At the derived from the RPA on formation and cohesion (on PBEsol's orbitals) level, ε-NiIn (P6/mmm) shows a RPA formation energy of the compound per In atom of -0.39 eV.